Calculated properties

Compound; Symmetry; Case; Theory; Remark; Result
Br6CaPb2; -; Te at the Br position (Te_Br) (next to 3 Pb) in a sheet, 1/18 substitution; DFT (LDA); -; CBM depth below vacuum 6.38 eV
Cl7KMo2O2; No. 15; Se at the Cl position (Se_Cl) (site 4 of 4), 1/14 substitution; TM; doubtful: it includes the strain energy of another functional's geometry; energy of substitution 1.70 eV